Simulation summary

1. Sc4GaAl2N7 (Cm): HSE computed maximum bandgap in the neighbourhood of the Fermi energy 1.867 eV, computed energy gap between occupied and unoccupied states 1.867 eV
2. Ag2Cu2O3 (Fddd), P substituting for O (next to 4 Cu), 1 in 12: HSE total spin magnetic moment of the cell 3 μB, highest spin magnetic moment among all atomic sites 0.672 μB
3. ordered Hf₀.₂₅Zr₀.₅Ti₀.₂₅N (C2/m, monoclinic): optPBE-vdW mean density of states in a window of roughly ±0.4 eV centred on EF 0.386 states/eV per atom
4. Ca₅Pd₄Ag (P4/mmm, tetragonal): r²SCAN computed band gap 0.00 eV
5. Nb₃MnS₆ (P6₃22, hexagonal), cadmium substitutional on manganese, sublattice concentration 1/4: PET-OMat-S (machine-learned potential) energy of substitution 0.37 eV
6. VIr6Rh (P4/mmm), neutral H interstitial, 32-atom cell, from the pure elements: HSE (remark: doubtful: it includes the strain energy of another functional's geometry) defect formation energy 0.44 eV
7. ordered Mg₀.₅Cd₀.₂₅Zn₀.₂₅Te (R3m, rhombohedral): r²SCAN average electron effective mass 0.16 m₀
8. ordered Ga₀.₇₅Al₀.₂₅As₀.₅Sb₀.₅ (Cm, monoclinic): r²SCAN lattice parameter a 13.89 Å, b-axis lattice constant 4.191 Å, length of lattice vector c 7.245 Å, ρ 5.035 g/cm3, mean nearest-neighbour (NN) spacing 2.511 Å, β (conventional cell) 100.1 °